DFT results

amorphous Sb0.16Te0.134Se0.706 by a learned potential => density (d) 4.878 g/cm³, number density of atoms 31.806 atoms/nm³
amorphous Ge0.22Sb0.2Te0.33Se0.25 by r2SCAN+rVV10 (remark: a learned potential made the glass) => constant-volume specific heat (harmonic approximation, 500 K) 0.241 J/(g K), constant-volume specific heat (harmonic approximation, 600 K) 0.242 J/(g K)